Computed values

We ran hybrid DFT (HSE06) on HHgNbS2 (space group P-6m2) and found that its calculated band gap is 0.37 eV.
We ran r2SCAN+rVV10 on Mg3GeTe (space group P3m1) and found that its average volume per atom is 24.8 Å^3/atom.
We ran DFT (r2SCAN) on Gd3NO3 (space group R3m) (temperature: 300) and found that its four-phonon scattering rate of heat-carrying phonons normalized to their total rate at room temperature (Boltzmann equation, r2SCAN functional) is 11.5 % and its cutoff MFP giving half of the total lattice thermal conductivity at room temperature by the BTE with the r2SCAN meta-GGA is 18.1 nm.
We ran r2SCAN+U on LiNiO2 (space group Pmmn) and found that its minimum optical phonon frequency at q = 0 is 205 cm-1.
We ran hybrid DFT (HSE06) on CdZnSb4 (space group F222) and found that its calculated band gap is 0.34 eV.
When FeO4Sb (space group Pbcn) is calculated with r2SCAN+U, the volumetric mass density is 6.02 g/cm³. When FeO4Sb (rutile, P42/mnm) is measured, the density is 6 g/cm³ (powder).
We ran r2SCAN+D4 on the (0001) surface plane of AsBr2Hf4N4 (space group R3m) and found that its surface energy per unit area is 0.10 J m-2.
When the (001) surface plane of AlInMgO8Zn4 (space group Pm) is calculated with DFT (r2SCAN), the surface energy per unit area is 0.63 J m-2.
When the (010) surface plane of ReZr8 (space group C2/m) is calculated with DFT (r2SCAN), the surface energy per unit area is 1.60 J m-2.
When AgBS2 (space group I-42d) is calculated with r2SCAN+rVV10, the shear modulus is 22 GPa and the Young's modulus is 61 GPa.
We ran HSE06 with spin-orbit coupling where it matters, at 300 K on tolovkite (IrSSb) and found that its conduction-band DOS effective mass from HSE06 is 3.89 m0.
We ran DFT (r2SCAN) on the (10-14) surface plane of GeSn (space group R-3m) and found that its surface energy per unit area is 0.78 J m-2.